DFT results

PBEsol gives Si5C (Imm2) (at 1.5 GPa) (remark: doubtful) a ρ(300 K) of 64.6 uOhm cm. r²SCAN gives NbZr3C2N2 (Cmmm) a ρ(300 K) of 22.7 uOhm cm.